Computed values

the aqueous conversion of [La(C3H2O4)(H2O)8]⁺ (capped square antiprismatic, singlet, ligand bound by 1 carboxyl O) to [La(C3H2O4)(H2O)7]⁺ (square antiprismatic, singlet, ligand bound by 1 carboxyl O), balanced by liquid water; ligand, in any protonation state: malonate by LC-ωPBE-D3(BJ)/SMD//B3LYP-D4 with no outer waters (remark: not checked against measurements) -> Gibbs energy change under standard-state conditions at 25 °C -9.5 kJ/mol
the aqueous conversion of [Cu(C2O4)(H2O)]⁻ (distorted T-shaped, singlet, ligand bound by 2 carboxyl O) to [Cu(C2O4)(H2O)2]⁻ (T-shaped, singlet, ligand bound by 1 carboxyl O), balanced by liquid water; ligand, in any protonation state: oxalate by PBE0-D3(BJ)/SMD//B3LYP-D4 with no outer waters (remark: not checked against measurements) -> Gibbs energy change under standard-state conditions at 25 °C 20.0 kJ/mol